Calculations on Ru₂NiSi₂ (space group I4mm, #107) with LDA (remark: doubtful: it includes the strain energy of another functional's geometry) yield a formation energy of -0.50 eV/atom.
With PBEsol, we obtain for GeSnO2Br2 (space group P4mm) (remark: doubtful: it includes the strain energy of another functional's geometry) a formation energy of -0.95 eV/atom.
With HSE06, we obtain for BaLuTe₂F (space group P4/mmm, #123) (remark: doubtful: it includes the strain energy of another functional's geometry) a formation energy of -2.43 eV/atom.
Calculations on RuCo₂Ir₂ZnGa₂ (space group P4mm, #99) with HSE06 yield a formation energy of -0.31 eV/atom.
Calculations on ZrTaNbSb (space group I4/mmm, #139) with SOGGA yield a formation energy of -0.28 eV/atom.
With SevenNet-l3i5+D3(BJ) (machine-learned potential), we obtain for C₁₆H₂₂Br₆F₂N₂Sn (space group P1̄, #2) a formation energy of -0.36 eV/atom.
With AM05, we obtain for BaCaAg₂As₂ (space group P3̄m1, #164) (remark: doubtful: it includes the strain energy of another functional's geometry) a formation energy of -0.77 eV/atom.
With LDA, we obtain for M'-LuTaO4 (space group P2/c) (remark: doubtful: it includes the strain energy of another functional's geometry) a formation energy of -3.59 eV/atom.